First-principles data

With HSE06, we obtain for the MgPdO3 (10-14) surface (R3c) (outermost layer O, subsurface O and Pd, from the bulk band edges) an IP of 9.46 eV.
With HSE06, we obtain for a chemically disordered alloy of SrxCa1−xWO4 (x = 0.65) (I4_1/a) a calculated E_g of 5.93 eV.
Calculations on the Y2Rh3Ge (0001) surface (R-3m) (outermost layer a half-occupied layer of Ge, subsurface Y) with r2SCAN yield a surface energy γ of 1.74 J m⁻².
With r2SCAN, we obtain for the ScHfN2 (001) surface (P4/mmm) (outermost layer ScN, subsurface HfN and, on the other side, outermost layer HfN, subsurface ScN) a mean specific surface energy of 1.62 J m⁻² and a half the trace of the mean surface stress tensor (tensile positive) of 3.6 N/m.